Computed values

PBEsol (partly with r²SCAN force constants) + T-matrix run on B4 ZnO, Sn_Zn defect, net charge +2 e (remark: not checked against measurements; the defect's scattering is probably a little low; a charged defect's resonance can depend on the cell's size; the change in the bonds probably reaches beyond the atoms calculated) finished: minimum resonant phonon-scattering frequency, sharp or broad, from the phase shifts δ(ω) = 2.1 THz
r²SCAN+rVV10 + harmonic transition-state theory on rescaled r²SCAN geometries and vibrations run on cubic AlNi3 (space group Pm-3m), I_i diffusion, I_Al at rest (Al ejected), p(HI) = p(H2) = 1 bar, infinite dilution, compound formation suppressed (remark: not checked against measurements; run without spin, though r2SCAN would give the crystal moments; the lowest interstitial has a host atom off its site, which may take a high barrier to reach; in the undisturbed crystal it would dissolve less, bind to vacancies much more strongly and perhaps move faster; the small cell strains the interstitial, raising its energy; the small cell strains the saddle, raising its energy; one saddle of the network is mostly a move of host atoms, with an assumed prefactor; reaching this path from the most stable site may cost more) finished: log10 P (permeability in atoms/m/s, T = 100 °C) = -88.8, log10 P (permeability in atoms/m/s, T = 400 °C) = -41.7, log10 P (permeability in atoms/m/s, T = 800 °C) = -19.9
DD-PBE0 on HSE06 geometries run on anatase TiO2, Cr_Ti defect, charge +2, spin 1, about Cs symmetry, nucleus: Ti with 6 O at 1.86 to 2.02 Å, 3.0 Å from the atom with the most spin, mean of 2 alike (remark: not checked against measurements; a lower, rearranged state exists; the ground state is unsure) finished: nuclear quadrupole coupling constant CQ of ⁴⁷Ti = 12.1 MHz
r²SCAN+rVV10 run on bare NiSi(010), in the setting Pnma, whose b is the shortest axis, Cl atom (bonded to In, and to Ni of the surface) of intact adsorbed InCl3, coverage 0.89 per nm² (remark: the thin slab distorts; the surface is metastable, as it has a lower form; partly dissociated, with a bond stretched by over 18%; at best metastable, as a reacted form is lower) finished: internuclear distance of the chlorine-indium bond = 2.48 Å, d(Cl–Ni_surf) = 2.34 Å, height relative to the topmost heavy atom of the surface before adsorption = 2.5 Å
optB86b-vdW on r²SCAN geometries run on orthorhombic MoN (space group Pnma), tantalum diffusion via vacancies, replacing molybdenum, paired with a molybdenum vacancy, axes b < c < a, rich limits from the pure elements or spontaneous vacancy formation, competing compounds not considered (remark: the same calculation in r2SCAN missed its lab check; the perfect host can distort, which makes this less sure; a lower path may be missing; diffusion in real samples may be far faster) finished: Ea for diffusion, equilibrium cv, Mo-rich = 3.96 eV, Ea for diffusion, equilibrium cv, N-rich = 2.88 eV
RPBE-D3//r²SCAN+rVV10 run on N2H4 adsorbed on a bare InP(110) slab, molecular adsorption, coverage 0.68 nm⁻² (remark: the same calculation in r2SCAN+rVV10 missed its lab check) finished: adsorbate binding energy Eb (more negative = stronger binding) = -1.12 eV
r²SCAN on HSE06 geometries run on alpha-Al2O3 (space group R-3c), C on O's site next to interstitial Cu, charge +1, spin 1, about C1 symmetry, nucleus: Cu with 1 C at 1.89 Å, 5 O at 1.98 to 2.11 Å and 2 Al at 2.21 to 2.27 Å, part of the defect, 1.89 Å from the atom with the most spin (remark: not checked against measurements) finished: copper-63 quadrupolar coupling constant = -50.3 MHz
DD-r²SCAN run on monoclinic ZrO2 (space group P21/c), La_Zr–Nb_Zr pair, most stable configuration of each charge state (remark: not checked against measurements) finished: algebraically smallest eigenvalue of Pij, the elastic dipole tensor, in the 0 charge state (positive if the crystal expands) = 7.3 eV, intermediate principal elastic dipole component, charge 0 (sign convention: positive = expansive) = 12.7 eV, highest principal component of the elastic dipole tensor, P_max (charge state 0, positive for expansion of the host) = 18.2 eV